Relaxed structures from a DFT study of N on O's site near the interface of amorphous HfO2 on amorphous InGaZn4O7

They can include metastable forms and reference structures, such as a clean host or a free molecule. Learned potentials proposed many of the starting structures, and made any amorphous part.

A periodic cell (Ga11Hf40In11NO156Zn44, charge +1), relaxed in HSE06:
263
Lattice="11 0 0 0 11 0 0 0 26.5684" pbc="T T T"
O 4.745 8.514 0.251
O 2.81 6.676 0.607
O 10.978 7.349 0.574
In 1.947 2.597 0.687
Zn 1.822 8.328 0.889
O 9.787 9.679 1.037
Zn 0.127 0.068 1.051
Zn 5.646 1.744 1.119
Zn 7.124 6.955 1.085
O 1.442 4.512 1.273
O 6.075 5.202 1.374
N 5.342 7.867 1.419
O 5.324 10.797 1.437
O 1.787 10.071 1.466
In 7.897 10.562 1.544
Zn 4.39 6.229 1.865
O 0.256 1.82 1.966
Zn 3.419 10.907 1.971
Zn 10.088 8.054 2.241
O 2.969 1.813 2.338
O 5.781 2.705 2.735
O 9.01 4.052 2.665
Zn 7.031 4.16 2.662
O 8.393 7.195 2.705
O 8.693 0.909 2.842
Ga 9.72 2.416 2.83
Zn 5.391 9.16 2.79
Zn 1.572 5.163 3.051
O 3.591 5.55 3.509
O 7.049 9.907 3.523
In 3.978 3.202 3.627
O 0.19 6.443 3.642
Zn 1.32 1.745 3.658
O 4.175 10.314 3.88
O 10.277 9.118 3.963
In 9.089 5.668 4.075
O 1.968 3.557 4.262
Zn 9.689 0.045 4.362
Zn 5.842 0.323 4.376
Zn 8.205 8.608 4.394
O 2.322 8.219 4.516
O 10.365 1.946 4.585
O 7.139 4.803 4.57
Ga 0.481 7.92 4.732
O 1.647 0.308 5.018
Ga 3.507 6.761 4.954
O 5.019 2.069 5.109
Ga 2.891 9.915 5.118
Zn 6.455 3.314 5.525
O 5.119 7.396 5.532
O 8.32 7.133 5.628
Zn 1.101 4.55 5.768
O 10.115 4.923 5.822
Zn 6.564 6.102 6.017
O 8.879 10.434 6.02
Zn 9.681 3.013 6.113
O 2.456 5.937 6.273
O 6.02 10.831 6.349
Ga 1.26 1.271 6.553
O 0.194 7.899 6.552
O 7.85 2.393 6.719
Zn 4.701 1.274 6.825
Zn 5.362 8.926 6.786
Ga 7.692 0.483 6.933
O 0.633 2.963 6.898
O 5.426 4.53 6.882
O 3.357 9.442 6.867
Zn 10.199 9.572 7.212
In 9.523 6.532 7.286
O 2.895 1.089 7.448
O 0.15 0.275 7.635
Zn 3.768 5.194 7.609
Zn 1.98 7.634 7.65
O 7.705 5.506 7.987
In 6.642 3.668 8.44
O 6.294 8.296 8.376
O 5.287 2.046 8.526
Ga 2.72 10.448 8.481
O 9.392 8.42 8.643
O 7.689 0.242 8.734
Zn 0.697 3.878 8.679
O 10.758 5.583 8.702
O 3.49 6.86 8.773
O 1.502 9.11 8.87
O 2.653 4.14 8.967
Zn 3.331 2.327 9.229
Ga 0.282 0.917 9.374
Zn 5.764 0.544 9.645
In 6.793 6.483 9.582
Zn 4.591 8.299 9.643
O 4.226 10.24 9.629
O 2.065 0.777 9.836
O 10.722 2.59 9.764
In 7.7 9.351 9.789
O 5.388 4.942 10.039
In 10.875 8.95 10.193
O 10.123 10.914 10.34
Zn 8.307 1.348 10.429
O 7.4 3.126 10.412
Ga 10.333 5.918 10.437
In 3.335 5.554 10.475
O 8.489 6.113 10.845
O 6.238 8.036 10.886
O 0.53 7.175 11.005
O 6.954 0.011 11.102
O 4.088 2.121 11.063
Zn 5.589 3.375 11.368
O 8.993 8.885 11.445
In 3.343 0.018 11.553
Zn 8.486 4.276 11.619
O 3.743 7.331 11.594
Zn 10.798 2.614 11.726
O 10.505 4.562 11.69
O 1.593 9.923 11.988
Zn 2.011 8.053 12.092
O 2.436 4.721 12.178
Zn 9.495 10.624 12.235
O 9.122 1.608 12.302
Zn 2.775 2.711 12.428
Zn 8.307 7.404 12.488
Ga 5.195 8.027 12.557
O 4.774 9.82 12.607
O 1.041 1.893 12.979
Zn 6.436 10.826 12.96
Zn 0.598 5.464 13.081
O 5.161 4.017 13.201
O 6.547 7.054 13.391
O 3.744 0.983 13.476
O 8.203 4.114 13.537
O 1.437 7.161 13.707
Zn 1.053 10.887 13.719
O 6.57 1.637 13.825
Zn 3.504 4.986 13.835
Ga 8.299 2.284 13.862
Zn 6.516 5.123 13.931
O 9.542 6.679 13.855
O 10.196 9.984 13.913
Zn 10.744 8.121 14.319
O 7.182 9.61 14.326
O 2.943 3.172 14.458
O 10.932 4.296 14.636
O 4.51 8.166 14.642
Zn 4.081 10.282 14.587
Hf 4.824 2.233 14.717
O 2.203 9.756 14.917
Hf 1.097 2.686 15
O 9.309 1.555 15.213
Hf 9.255 5.272 15.314
Hf 2.57 7.731 15.38
Hf 8.766 10.314 15.441
O 3.039 5.767 15.533
Hf 6.52 7.874 15.521
O 0.95 0.854 15.623
O 7.236 5.918 15.593
O 4.775 0.69 16.037
O 5.048 3.789 16.083
O 0.63 7.914 16.124
O 8.145 3.787 16.219
O 8.468 8.35 16.151
O 7.555 0.449 16.619
O 10.272 9.967 16.703
O 1.778 3.304 16.825
Hf 1.32 10.248 16.884
O 5.365 6.578 17.025
O 5.851 9.105 17.021
O 9.758 6.012 17.099
Hf 8.711 2.111 17.222
Hf 3.315 4.637 17.216
O 2.907 8.737 17.156
Hf 6.548 4.739 17.357
Hf 10.137 7.987 17.516
Hf 5.822 0.066 17.692
O 1.902 0.673 18.116
O 10.198 3.504 18.068
Hf 4.453 7.927 18.187
O 10.078 1.016 18.327
O 7.211 2.872 18.331
O 2.945 6.241 18.427
Hf 0.851 2.28 18.503
O 4.852 4.292 18.536
O 0.476 9.244 18.67
O 7.644 5.87 18.758
O 8.777 8.664 18.974
O 4.658 9.901 18.978
O 7.396 0.262 19.095
O 5.063 1.515 19.243
O 2.264 3.816 19.192
Hf 9.535 5.124 19.178
O 0.141 6.668 19.245
Hf 9.254 10.635 19.63
O 5.525 7.403 19.876
Hf 4.118 3.265 20.122
Hf 1.756 5.662 20.13
Hf 7.595 7.622 20.244
Hf 7.136 2.023 20.313
O 8.592 3.646 20.404
O 0.519 1.982 20.484
Hf 1.046 8.864 20.497
Hf 4.313 0.015 20.575
O 2.354 10.355 20.716
O 10.869 4.654 20.79
O 2.611 7.529 20.76
O 8.892 1.163 20.9
O 8.912 6.383 20.945
O 5.851 3.473 21.118
O 10.782 10.374 21.085
O 3.265 1.714 21.152
O 3.37 4.842 21.332
O 8.293 9.537 21.344
O 6.097 0.564 21.494
Hf 9.961 2.784 21.574
Hf 4.596 7.431 21.739
O 4.73 9.456 21.844
Hf 1.494 0.843 21.883
O 6.689 7.918 22.129
O 10.855 7.944 22.105
O 1.283 5.864 22.432
Hf 10.103 5.882 22.501
Hf 6.648 9.991 22.623
O 7.767 2.593 22.749
O 1.413 2.998 22.769
O 5.578 5.935 22.773
Hf 6.418 4.111 22.975
Hf 9.889 9.915 22.958
O 10.739 1.088 23.071
O 1.316 9.718 23.074
Hf 2.64 4.418 23.236
O 10.119 3.952 23.263
O 8.12 5.537 23.401
O 3.456 7.514 23.425
Hf 1.39 7.657 23.541
O 4.497 3.442 23.593
O 8.207 10.912 23.642
O 2.578 0.829 23.668
O 8.639 8.372 23.938
Hf 6.981 7.099 24.113
O 5.725 0.694 24.347
O 5.842 8.896 24.369
O 10.822 6.766 24.539
Hf 7.741 1.639 24.624
Hf 0.178 2.604 24.567
Hf 4.028 1.783 24.732
O 2.344 5.793 24.824
O 10.654 9.712 24.917
O 7.013 3.628 25.021
Hf 1.767 10.498 24.973
O 2.176 3.146 25.181
Zn 8.805 4.751 25.228
O 5.502 6.162 25.344
O 9.456 1.995 25.36
Hf 3.852 7.23 25.438
O 2.116 8.524 25.376
O 10.649 4.285 25.777
O 3.666 10.957 25.794
O 8.205 6.625 25.935
Hf 9.438 8.372 25.859
O 0.936 1.05 26.008
Hf 5.717 10.229 25.967
Zn 5.673 4.358 26.262
Hf 0.904 5.721 26.294
O 7.081 0.857 26.53
O 4.488 2.733 26.471
O 7.52 9.191 26.523

A periodic cell (Ga11Hf40In11NO156Zn44, net moment 1 μB), relaxed in HSE06:
263
Lattice="11 0 0 0 11 0 0 0 26.5684" pbc="T T T"
O 4.413 8.617 0.059
O 2.988 6.435 0.609
O 10.96 7.11 0.557
In 1.456 2.542 0.835
O 6.79 8.968 0.89
O 9.705 9.495 0.913
Zn 0.113 10.819 1.026
Zn 7.337 7.098 1.096
O 1.889 10.008 1.195
O 6.128 5.57 1.327
Zn 5.886 1.803 1.417
Zn 2.887 8.385 1.397
O 1.3 4.498 1.452
O 5.18 10.976 1.503
In 7.973 10.522 1.572
Zn 4.337 5.886 1.934
O 10.84 1.597 2.018
Zn 3.314 0.062 2.079
Zn 10.155 7.908 2.183
O 7.789 1.446 2.289
O 2.597 1.852 2.454
Zn 5.563 9.107 2.45
O 5.348 3.263 2.557
O 8.864 4.127 2.687
Zn 6.884 4.38 2.711
Ga 9.276 2.368 2.766
O 8.415 7.231 2.783
N 4.118 7.938 2.923
Zn 1.45 5.18 3.203
O 3.451 5.41 3.604
O 7.045 9.954 3.559
Zn 0.961 1.847 3.71
In 3.709 3.18 3.732
O 0.097 6.507 3.673
O 10.243 9.174 3.927
O 3.914 10.607 3.982
In 9.023 5.697 4.131
Zn 5.737 0.188 4.369
O 1.707 3.534 4.422
Zn 8.196 8.658 4.408
O 9.934 1.885 4.501
O 7.071 4.872 4.633
Ga 3.595 7.042 4.635
O 2.147 8.368 4.66
Zn 10.111 10.947 4.733
Ga 0.367 7.952 4.793
O 5.003 2.065 5.024
O 1.246 0.323 5.102
Ga 2.708 10.052 5.184
Zn 6.344 3.359 5.502
O 8.264 7.19 5.669
O 5.011 7.353 5.779
Zn 1.029 4.684 5.91
O 10.027 4.959 5.863
Zn 9.548 3.062 6.102
Zn 6.513 6.138 6.101
O 8.888 10.425 6.131
O 2.371 6.084 6.26
O 5.995 10.847 6.369
O 0.054 7.924 6.596
Ga 1.172 1.355 6.66
O 7.752 2.423 6.744
Zn 4.662 1.308 6.766
Zn 5.348 8.98 6.774
Ga 7.663 0.511 6.947
O 0.45 2.999 6.928
O 5.344 4.495 6.902
O 3.299 9.535 6.892
In 9.445 6.569 7.33
O 2.841 1.146 7.408
Zn 10.169 9.571 7.378
Zn 3.707 5.32 7.493
Zn 1.978 7.665 7.552
O 0.111 0.296 7.726
O 7.615 5.535 7.993
In 6.569 3.664 8.434
O 6.336 8.351 8.379
O 5.235 2.022 8.502
Ga 2.662 10.469 8.481
Zn 0.637 3.894 8.727
O 10.663 5.573 8.737
O 7.683 0.265 8.756
O 9.38 8.394 8.76
O 1.459 9.094 8.842
O 2.603 4.159 8.907
O 3.483 6.902 8.855
Zn 3.321 2.367 9.213
Ga 0.251 0.924 9.458
Zn 4.628 8.355 9.491
Zn 5.738 0.54 9.622
In 6.739 6.468 9.624
O 4.189 10.254 9.61
O 2.051 0.78 9.838
O 10.695 2.594 9.824
In 7.696 9.35 9.815
O 5.35 4.909 10.036
In 10.928 8.942 10.287
Zn 8.253 1.359 10.441
O 7.363 3.13 10.406
O 10.118 10.875 10.393
In 3.302 5.52 10.457
Ga 10.272 5.928 10.47
O 8.427 6.121 10.886
O 6.068 7.997 10.873
O 4.075 2.099 11.044
O 0.512 7.136 11.072
O 6.904 10.991 11.1
Zn 5.567 3.362 11.37
O 8.932 8.872 11.494
In 3.335 10.991 11.543
Zn 8.424 4.271 11.64
O 10.424 4.563 11.717
Zn 10.765 2.634 11.782
O 1.6 9.825 11.939
O 3.707 6.949 12.036
O 2.311 4.617 12.088
Zn 2.049 7.973 12.168
Zn 9.426 10.622 12.248
O 9.081 1.605 12.299
Zn 2.75 2.68 12.405
Zn 8.304 7.393 12.556
Ga 5.164 7.958 12.586
O 4.719 9.75 12.595
O 1.025 1.843 12.977
Zn 6.378 10.793 12.952
Zn 0.552 5.462 13.081
O 5.147 4.022 13.175
O 6.545 7.034 13.427
O 3.729 0.949 13.46
O 8.183 4.104 13.564
Zn 3.478 5.098 13.645
Zn 1.051 10.868 13.701
O 6.546 1.625 13.792
O 1.4 7.129 13.778
Ga 8.274 2.277 13.873
O 9.56 6.662 13.885
O 10.208 9.976 13.884
Zn 6.494 5.091 13.984
Zn 10.751 8.126 14.344
O 7.179 9.597 14.289
O 2.955 3.202 14.407
O 10.933 4.271 14.64
Zn 4.078 10.269 14.612
Hf 4.811 2.24 14.686
O 4.522 8.204 14.719
O 2.192 9.728 14.899
Hf 1.135 2.693 14.991
O 9.313 1.533 15.191
Hf 9.284 5.262 15.355
Hf 2.584 7.717 15.425
Hf 8.752 10.33 15.386
O 3.104 5.759 15.453
Hf 6.518 7.851 15.531
O 0.984 0.858 15.601
O 7.276 5.899 15.617
O 4.777 0.695 16.022
O 5.106 3.774 16.044
O 8.482 8.349 16.115
O 8.201 3.765 16.24
O 0.655 7.944 16.163
O 7.543 0.468 16.553
O 10.262 9.995 16.625
O 1.833 3.309 16.81
Hf 1.318 10.276 16.87
O 5.398 6.577 17.016
O 5.88 9.109 17.008
Hf 3.388 4.625 17.134
O 9.829 6.029 17.133
Hf 8.738 2.071 17.236
O 2.912 8.766 17.192
Hf 6.604 4.718 17.38
Hf 10.109 8.037 17.473
Hf 5.855 0.075 17.673
O 1.953 0.694 18.084
O 10.257 3.505 18.06
Hf 4.488 7.93 18.187
O 10.161 1.028 18.298
O 7.252 2.866 18.338
O 2.99 6.224 18.322
Hf 0.914 2.295 18.519
O 4.893 4.261 18.501
O 0.341 9.392 18.649
O 7.692 5.812 18.747
O 8.761 8.667 18.919
O 7.506 0.293 19.011
O 4.737 9.88 18.968
O 5.091 1.482 19.21
O 2.333 3.793 19.201
Hf 9.565 5.092 19.189
O 0.314 6.855 19.331
Hf 9.369 10.604 19.583
O 5.647 7.426 19.831
Hf 4.192 3.213 20.086
Hf 1.859 5.671 20.078
Hf 7.218 1.985 20.325
Hf 7.676 7.676 20.288
O 8.665 3.629 20.381
Hf 1.076 8.761 20.376
O 0.649 1.978 20.52
O 2.763 7.557 20.632
O 2.41 10.291 20.619
Hf 4.366 10.962 20.566
O 10.961 4.662 20.719
O 8.996 1.124 20.846
O 9.004 6.394 20.921
O 5.901 3.411 21.101
O 10.889 10.329 21.063
O 3.348 1.652 21.2
O 3.564 4.963 21.193
O 8.368 9.511 21.289
O 6.173 0.511 21.424
Hf 10.037 2.731 21.563
Hf 4.708 7.382 21.669
Hf 1.594 0.708 21.876
O 4.747 9.435 21.888
O 6.737 7.967 22.148
O 10.975 7.971 22.067
O 1.412 5.922 22.309
Hf 10.234 5.889 22.457
O 5.749 5.883 22.637
O 7.845 2.528 22.659
Hf 6.642 10.023 22.689
O 10.837 1.147 22.943
O 1.728 3.199 22.933
Hf 9.934 9.86 22.878
Hf 6.54 4.067 22.963
Hf 2.933 4.635 23.124
O 1.577 9.726 23.073
O 10.312 3.941 23.188
O 8.289 5.487 23.423
O 3.588 7.322 23.36
Hf 1.558 7.697 23.464
O 4.622 3.479 23.619
O 8.311 10.881 23.552
O 2.344 0.967 23.834
O 8.87 8.26 23.787
Hf 7.136 7.076 24.089
O 5.746 0.604 24.229
Hf 0.539 2.45 24.49
O 10.973 6.717 24.483
O 6.115 8.903 24.477
Hf 7.76 1.503 24.63
Hf 4.061 1.883 24.847
O 2.459 5.681 24.812
O 10.761 9.701 24.809
Zn 9.145 4.135 24.877
O 7.184 3.577 24.954
O 9.542 2.109 25.096
Hf 1.847 10.411 25.104
O 5.625 6.116 25.241
O 2.131 8.369 25.295
Hf 3.929 7.145 25.442
O 2.405 2.927 25.579
O 10.998 4.108 25.73
Hf 9.862 8.093 25.654
O 3.701 0.038 25.757
O 8.202 6.992 25.911
Hf 5.589 10.189 26.03
O 0.803 0.927 26.055
Zn 5.913 4.404 26.245
O 7.308 0.385 26.3
O 5.11 2.614 26.366
Hf 1.098 5.652 26.364

A periodic cell (Ga11Hf40In11NO156Zn44, net moment 1 μB), relaxed in HSE06:
263
Lattice="11 0 0 0 11 0 0 0 26.5684" pbc="T T T"
O 4.372 8.61 0.14
O 0 7.168 0.549
O 2.936 6.525 0.635
In 1.494 2.53 0.843
O 6.781 8.98 0.876
O 9.711 9.511 0.854
Zn 2.535 8.437 0.951
Zn 0.108 10.854 1.019
Zn 7.314 7.101 1.113
O 6.135 5.545 1.314
Zn 5.914 1.783 1.422
O 1.288 4.494 1.442
O 1.796 10.026 1.514
O 5.147 10.969 1.505
In 7.985 10.518 1.554
O 10.87 1.621 2
Zn 4.401 6.173 2.005
Zn 3.311 0.049 2.187
O 7.844 1.454 2.219
Zn 10.172 7.932 2.187
O 2.631 1.873 2.458
Zn 5.546 9.192 2.477
O 5.432 3.19 2.613
O 8.882 4.141 2.689
Zn 6.892 4.397 2.716
Ga 9.302 2.385 2.753
O 8.431 7.25 2.773
Zn 1.486 5.173 3.204
N 4.551 7.745 3.159
O 3.437 5.375 3.633
O 7.101 10.014 3.559
Zn 0.988 1.836 3.711
In 3.745 3.21 3.73
O 0.113 6.5 3.659
O 10.27 9.167 3.913
O 3.954 10.655 4.04
In 9.049 5.71 4.127
Zn 5.78 0.218 4.406
O 1.713 3.509 4.433
Zn 8.216 8.671 4.398
O 9.947 1.878 4.484
O 7.098 4.89 4.644
O 2.208 8.334 4.588
Ga 3.647 6.98 4.729
Zn 10.132 10.941 4.721
Ga 0.419 7.948 4.767
O 5.028 2.075 5.05
O 1.261 0.298 5.1
Ga 2.73 10.015 5.171
Zn 6.371 3.367 5.495
O 8.298 7.205 5.665
Zn 1.059 4.669 5.906
O 10.053 4.961 5.864
O 4.994 7.26 5.988
Zn 9.575 3.06 6.091
Zn 6.57 6.127 6.142
O 8.918 10.427 6.133
O 2.391 6.083 6.276
O 6.017 10.833 6.398
Ga 1.198 1.345 6.65
O 0.101 7.934 6.574
O 7.781 2.419 6.747
Zn 4.682 1.317 6.778
Zn 5.368 8.972 6.798
O 0.467 2.985 6.931
O 5.369 4.458 6.921
O 3.287 9.502 6.892
Ga 7.692 0.509 6.953
In 9.484 6.574 7.321
O 2.862 1.133 7.413
Zn 10.206 9.567 7.367
Zn 3.77 5.362 7.495
Zn 2.008 7.676 7.555
O 0.148 0.284 7.73
O 7.637 5.544 7.991
In 6.597 3.652 8.436
O 6.373 8.365 8.411
O 5.254 2.012 8.521
Ga 2.669 10.467 8.478
Zn 0.658 3.893 8.722
O 10.68 5.572 8.74
O 7.716 0.27 8.763
O 9.418 8.394 8.756
O 2.619 4.159 8.909
O 3.501 6.909 8.882
O 1.482 9.087 8.862
Zn 3.338 2.37 9.213
Ga 0.263 0.926 9.457
Zn 4.646 8.362 9.504
Zn 5.757 0.521 9.619
In 6.746 6.47 9.623
O 4.199 10.255 9.609
O 2.063 0.781 9.845
O 10.704 2.595 9.82
In 7.732 9.352 9.81
O 5.36 4.911 10.044
In 10.951 8.944 10.295
Zn 8.263 1.365 10.439
O 7.374 3.135 10.412
O 10.136 10.876 10.4
In 3.307 5.513 10.459
Ga 10.279 5.93 10.468
O 8.433 6.129 10.887
O 6.061 7.98 10.892
O 4.076 2.107 11.055
O 0.518 7.132 11.086
O 6.92 10.984 11.101
Zn 5.571 3.364 11.368
O 8.942 8.871 11.498
In 3.335 10.997 11.538
Zn 8.425 4.282 11.645
O 10.42 4.566 11.721
Zn 10.767 2.639 11.775
O 1.606 9.819 11.947
O 2.295 4.617 12.083
O 3.707 6.912 12.093
Zn 2.056 7.966 12.177
Zn 9.426 10.628 12.245
O 9.083 1.611 12.298
Zn 2.746 2.69 12.402
Zn 8.295 7.396 12.553
Ga 5.16 7.957 12.59
O 4.71 9.749 12.593
Zn 6.371 10.793 12.946
O 1.022 1.848 12.978
Zn 0.551 5.469 13.078
O 5.145 4.027 13.176
O 6.54 7.043 13.443
O 3.72 0.952 13.464
O 8.177 4.114 13.569
Zn 3.482 5.134 13.619
Zn 1.049 10.876 13.697
O 6.538 1.629 13.784
O 1.385 7.14 13.789
Ga 8.265 2.284 13.862
O 9.545 6.673 13.894
O 10.201 9.989 13.888
Zn 6.487 5.099 13.99
Zn 10.738 8.137 14.341
O 7.165 9.607 14.295
O 2.952 3.218 14.405
O 10.927 4.282 14.646
Zn 4.071 10.278 14.613
Hf 4.804 2.252 14.676
O 4.51 8.222 14.735
O 2.18 9.744 14.908
Hf 1.132 2.705 14.981
O 9.293 1.542 15.189
Hf 9.277 5.273 15.359
O 3.1 5.775 15.441
Hf 2.571 7.732 15.43
Hf 8.739 10.345 15.381
Hf 6.506 7.861 15.535
O 0.967 0.876 15.606
O 7.266 5.91 15.626
O 4.768 0.71 16.023
O 5.099 3.785 16.04
O 8.469 8.364 16.118
O 8.19 3.779 16.244
O 0.638 7.966 16.168
O 7.532 0.477 16.557
O 10.241 10.017 16.633
O 1.823 3.326 16.808
Hf 1.299 10.291 16.87
O 5.38 6.584 17.021
O 5.868 9.117 17.015
Hf 3.38 4.639 17.112
O 9.817 6.045 17.142
Hf 8.721 2.085 17.23
O 2.894 8.778 17.202
Hf 6.589 4.727 17.378
Hf 10.087 8.056 17.469
Hf 5.842 0.084 17.667
O 1.932 0.712 18.083
O 10.24 3.525 18.062
Hf 4.47 7.94 18.19
O 10.139 1.049 18.303
O 7.233 2.87 18.336
O 2.968 6.229 18.313
Hf 0.899 2.318 18.507
O 4.873 4.273 18.496
O 7.673 5.817 18.75
O 0.314 9.408 18.655
O 8.739 8.675 18.923
O 7.485 0.296 19.017
O 4.725 9.891 18.967
O 5.082 1.496 19.212
O 2.308 3.805 19.211
Hf 9.541 5.105 19.19
O 0.305 6.878 19.352
Hf 9.351 10.614 19.567
O 5.628 7.438 19.841
Hf 4.174 3.233 20.08
Hf 1.85 5.687 20.069
Hf 7.191 1.987 20.323
Hf 7.652 7.697 20.3
O 8.641 3.633 20.378
Hf 1.057 8.765 20.377
O 0.613 2.003 20.513
O 2.756 7.572 20.61
O 2.383 10.31 20.563
Hf 4.34 10.977 20.551
O 10.935 4.684 20.732
O 8.97 1.12 20.856
O 8.978 6.409 20.927
O 5.88 3.42 21.104
O 10.866 10.339 21.057
O 3.311 1.67 21.165
O 3.549 4.989 21.193
O 8.342 9.515 21.289
O 6.143 0.516 21.431
Hf 9.999 2.736 21.564
Hf 4.677 7.396 21.671
Hf 1.565 0.718 21.821
O 4.699 9.451 21.888
O 10.943 7.992 22.084
O 6.699 7.989 22.166
O 1.396 5.962 22.323
Hf 10.222 5.891 22.445
O 5.712 5.893 22.648
O 7.819 2.535 22.663
Hf 6.56 10.044 22.726
Hf 9.854 9.873 22.838
O 10.833 1.155 22.946
O 1.705 3.274 22.958
Hf 6.517 4.076 22.966
O 1.645 9.721 23.003
Hf 2.936 4.681 23.134
O 10.275 3.946 23.187
O 8.26 5.495 23.42
O 3.547 7.329 23.367
Hf 1.51 7.721 23.486
O 4.6 3.482 23.623
O 8.256 10.889 23.558
O 2.366 1.013 23.753
O 8.811 8.289 23.804
Hf 7.115 7.078 24.096
O 5.704 0.579 24.224
Hf 0.514 2.492 24.483
O 10.95 6.728 24.495
O 5.995 8.86 24.505
Hf 7.734 1.516 24.643
O 10.782 9.663 24.716
Hf 4.05 1.886 24.848
Zn 9.111 4.152 24.882
O 2.473 5.705 24.856
O 7.155 3.581 24.957
Hf 1.816 10.474 24.955
O 9.517 2.114 25.093
O 5.61 6.1 25.25
O 2.135 8.447 25.324
Hf 3.959 7.161 25.429
O 2.384 2.924 25.575
O 3.635 0.023 25.747
O 10.964 4.13 25.714
Hf 9.834 8.114 25.653
O 8.194 6.99 25.914
O 0.797 0.912 26.013
Hf 5.541 10.182 26.062
O 7.261 0.385 26.291
Zn 5.9 4.386 26.293
O 5.099 2.587 26.37
Hf 1.082 5.648 26.38
